Simulation summary

With transition-state theory on optB88-vdW//r2SCAN+rVV10, we obtain for the reaction RuCpEt(CO)2 → Ru(C5H5)(CO)2* + Et* (RuCpEt(CO)2 = dicarbonyl(cyclopentadienyl)(ethyl)ruthenium) at a full inhibitor layer of bis(dimethylamino)dimethylsilane (bound by SiMe2(NMe2)2 → SiC4H12N* + C2H6N*; 1.1 per nm²) on bare TiN(100) slab (1.78 nm² slab cell, gas phase at 10 Pa) (remark: not checked against measurements; its electronic state is in doubt; other bonds change too; the inhibitors move aside, over an unknown barrier; the product can fall back, so it assumes a further step that takes 1 s; with estimated vibrations) a log10 of the net rate per site in s⁻¹, ignoring competing reactions (150 °C) of -9.1, a log10 of the net rate per site in s⁻¹, ignoring competing reactions (250 °C) of -10.2 and a log10 of the net rate per site in s⁻¹, ignoring competing reactions (350 °C) of -10.9. With rev-vdW-DF2//r2SCAN+rVV10, we obtain for the reaction O-H* + Si3H8 → O-SiH(SiH3)2* + H2 on amorphous HfO₂ with 6.7 OH/nm² (1.19 nm² supercell) (remark: not checked against measurements; one patch of a glass that a learned potential made) a reaction energy (from the separated reactants to the adsorbed products) of -1.19 eV, a reaction energy (from the separated reactants to the separated products) of -1.10 eV and a desorption energy of the gaseous product of 0.09 eV.